Computed values

Ga₅Al₃Sb₈ (Amm2, no. 38) by TPSS (remark: doubtful: it includes the strain energy of another functional's geometry) → E_f -0.13 eV per atom
SrZn₂Cl₂F₄ (Cm, no. 8) by r²SCAN+D4 → E_f -2.68 eV per atom